Calculated properties

Calculations on a neutral Rh-on-Hf antisite in HfRuRhIn (F-43m) (32-atom cell) with LDA (remark: doubtful: the average over energy may be far from the value at the Fermi level itself, and can even change the other way) yield a density of states within about 0.4 eV of the Fermi energy of 0.368 states/eV per atom.

Calculations on Sr2P2O7 (C2/m, monoclinic) with SevenNet-0+D3(BJ) (machine-learned potential) yield a Voigt–Reuss–Hill shear modulus of 23.00 GPa, an E_VRH of 62.87 GPa, a Hill-averaged Poisson ratio of 0.367, a longitudinal wave velocity of the polycrystalline aggregate of 5.541 km/s, a shear sound speed (polycrystalline) of 2.542 km/s and a Debye temperature from elastic constants of 347.3 K.

Calculations on the (010) surface of InGa4AlSb6 (Cm) (19.6 Å film) with BLYP yield a conduction band minimum below the vacuum level of 3.7 eV.

With r2SCAN, we obtain for a (100) thin film of Pd8SbTe2 (slab thickness of about 7 Å, indexed in the ordered cell, Te atoms nearest the surface replaced with S) a density of states within about 0.2 eV of the Fermi energy of 0.434 states/eV per atom.

With r²SCAN+SOC, we obtain for Ba4Ga2O (P21/m, monoclinic) a density of states within about 0.4 eV of the Fermi energy of 0.709 states/eV per atom.

With HSE06, we obtain for trigonal Li2ZrF6(10-10) (12.9 Å thick film) a surface energy per unit area of 0.3 J/m2.

With r²SCAN+D3(BJ)-ATM, we obtain for CaAu2In2(100) (I4/mmm, tetragonal) (6.5 Å thick film) a surface energy per unit area of 0.9 J/m2.

Calculations on chalcopyrite Ga0.5Al0.5As with r2SCAN yield a volume per atom of 23 A^3/atom.

Calculations on the (100) surface of Ti5Si (Cmmm) (5.9 Å film) with BEEF-vdW yield an E_vac − EF of 4.0 eV.

With PBEsol, we obtain for ZrRuCo4 (F-43m, cubic) a density of states within about 0.4 eV of the Fermi energy of 1.299 states/eV per atom, a spin polarization near the Fermi level of -46.09 % and a highest spin magnetic moment among all atomic sites of 1.440 μ_B.

Calculations on In replacing Ta in Ta2Co (I4/mcm, tetragonal) (1/16 substitution) with HSE06 yield a density of states within about 0.4 eV of the Fermi energy of 0.628 states/eV per atom.

With PBEsol, we obtain for Cu7Si (Immm, orthorhombic) a density of states within about 0.4 eV of the Fermi energy of 0.288 states/eV per atom.

With LDA (VWN), we obtain for the (11-20) surface of BaPd2Au (R-3m) (11.6 Å film) a density of states within about 0.2 eV of the Fermi energy of 0.408 states/eV per atom.

With PET-OMAD-S (machine-learned potential), we obtain for the (010) surface of PtSeTe (P21/m) (5.9 Å film) a surface energy per unit area of 0.8 J/m2.

With PBEsol, we obtain for Ru2Ir3Co2(001) (C2/m, monoclinic) (15.6 Å thick film) a magnetic moment of 0.4 μ_B/atom.

Calculations on NbW3S3Se5 (Cm) with optB88-vdW yield a density of states within about 0.4 eV of the Fermi energy of 0.312 states/eV per atom.

With GAM, we obtain for a neutral Sb-on-Cd antisite in Ca2CdSbBi (Cmc21) (30-atom cell, from the pure elements) (remark: doubtful: it includes the strain energy of another functional's geometry) a defect formation enthalpy ΔHf of 1.1 eV.

With PBEsol, we obtain for CsRbOsO4 (I-4, tetragonal) a calculated band-gap energy of 1.4 eV.

With HSE06, we obtain for ordered PbSe0.375Te0.625 (Pmm2, orthorhombic) a unit-cell parameter a of 4.518 angstrom, a cell length b of 9.036 angstrom and a cell parameter along the c axis of 12.94 angstrom.

With PET-OMat-S (machine-learned potential), we obtain for Co2Ge (Pnma, orthorhombic) a volume per atom of 12 A^3/atom.

With r²SCAN+rVV10, we obtain for Co replacing Cu (site 1 of 2) in Cu2SbTe3 (Cc, monoclinic) (1/12 substitution) a density of states within about 0.4 eV of the Fermi energy of 0.456 states/eV per atom.

Calculations on P replacing vanadium in mcbirneyite (Cu3V2O8) (1/4 substitution) with r²SCAN+rVV10 yield a M_tot per cell of 6 μ_B and a highest spin magnetic moment among all atomic sites of 0.710 μ_B.

Calculations on Pd replacing Rh in RhPtGe (F-43m, cubic) (1/8 substitution) with LDA yield a density of states within about 0.4 eV of the Fermi energy of 0.324 states/eV per atom.

With PET-OMat-S (machine-learned potential), we obtain for CsRbLi2Cd2Te4 (C222) a shear sound speed (polycrystalline) of 1.369 km/s and a Debye temperature from elastic constants of 139.7 K.

Calculations on Se replacing Te in CdI2-type HfTe2 (1/18 substitution) with HSE06+D3(BJ) yield a density of states within about 0.4 eV of the Fermi energy of 0.163 states/eV per atom.

Calculations on CaBi2O4 (R-3m, rhombohedral) with r²SCAN+rVV10 yield a formation energy per atom of -1.9 eV/atom.

With WC, we obtain for neutral Ag on the Ga site in BaMg2AgGa (I4mm, tetragonal) (25-atom supercell, referenced to the pure elements) (remark: doubtful: it includes the strain energy of another functional's geometry) a defect formation enthalpy ΔHf of 0.4 eV.

Calculations on Ta3MoRu10Co2 (I4/mmm, tetragonal) with PBEsol yield a calculated band-gap energy of 0.0 eV.

Calculations on a 2D sheet of Ti2PS2 (R-3m, rhombohedral) (layer count 3) with r²SCAN+D3(BJ) yield a density of states within about 0.2 eV of the Fermi energy of 0.466 states/eV per atom.

With r2SCAN, we obtain for Sr5N2S2 (C2/m, monoclinic) a volume per atom of 25 A^3/atom.

With PBEsol, we obtain for TaNb5Ru6 (Immm, orthorhombic) a formation energy per atom of -0.3 eV/atom.

With r2SCAN, we obtain for Mg2ZnTe3 (Cc, monoclinic) a calculated band-gap energy of 2.6 eV.